| compound | method | remark | result |
|---|---|---|---|
| 1L-ZrSe3 contacted by TaC(100) | r2SCAN+rVV10 with HSE06 band edges | the sheet didn't stay whole; this method failed a lab check: a barrier's change between two contacts, against spectra | electron Schottky barrier 0.335 eV; hole Schottky barrier 0.889 eV |
| monolayer MoSSe (S side down) on CoSi2(111) | r2SCAN+rVV10 with HSE06 band edges | this method failed a lab check: a barrier's change between two contacts, against spectra | electron Schottky barrier 0.758 eV; hole Schottky barrier 1.189 eV |
| amorphous La0.8Ti0.2O1.6 on InGaAs2 | r2SCAN with hybrid band edges | a learned potential made the glass; this method failed its lab check | electron tunneling barrier 2.928 eV; hole tunneling barrier 2.005 eV |
| 1L-MoS2 contacted by Y(10-10) | r2SCAN+rVV10 with HSE06 band edges | this method failed a lab check: a barrier's change between two contacts, against spectra | electron Schottky barrier 0.639 eV; hole Schottky barrier 1.438 eV |
| Ag(111) on CaF2(111) (fluorite structure) | r2SCAN+rVV10 with HSE06 band edges | - | electron Schottky barrier 3.81 eV |
| film of Co(0001) on CaF2(110) | r2SCAN+rVV10 with HSE06 band edges | - | electron Schottky barrier 4.36 eV |
| film of Ni(001) on WO3(001) | r2SCAN+rVV10 with HSE06 band edges | - | electron Schottky barrier 0.25 eV |
| 1L-h-BN contacted by Ta(110) | r2SCAN+rVV10 with HSE06 band edges | - | electron Schottky barrier 3.117 eV; hole Schottky barrier 2.503 eV |